Calculated properties

Calculations on a Ga atom (bonded to 4 O; to 5 O without the defect; 2.22 Å from the defect) at an O vacancy holding one H (charge +1; as H on metal; the missing O was bonded to 1 In and 3 Ga; nearest metals Ga at 1.9 Å, Ga at 1.9 Å, Ga at 2.2 Å, In at 2.3 Å and Ga at 3.4 Å) in amorphous In-Ga oxide (In:Ga = 1:2) with r2SCAN meta-GGA (remark: not checked against measurements; a learned potential made the glass; without the cell's charged background, about 0.2 eV higher per unit of positive charge; with the core hole its sign may differ) yield an initial-state ΔBE(Ga 1s) vs. the Ga mean in the defect-free film of 0.27 eV and an initial-state Ga 1s core-level binding energy shift relative to the same atom in the defect-free structure of 0.32 eV. With r2SCAN meta-GGA, we obtain for a Ga atom (bonded to 4 O; 2.67 Å from the defect) at interstitial H (charge -1; as a hydroxyl; nearest metals Zn at 2.6 Å, Zn at 2.6 Å, Zn at 2.6 Å, Ga at 2.7 Å and Zn at 2.7 Å) in amorphous In-Ga-Zn oxide (In:Ga:Zn = 1:3:6) (remark: not checked against measurements; a learned potential made the glass; metals trap two of the electrons, and in HSE06 such forms are almost never as stable as charge +1; includes a lasting rearrangement of the glass; without the cell's charged background, about 0.2 eV higher per unit of positive charge; with the core hole its sign may differ) an initial-state ΔBE(Ga 1s) vs. the Ga mean in the defect-free film of 0.18 eV and an initial-state Ga 1s core-level binding energy shift relative to the same atom in the defect-free structure of -0.01 eV.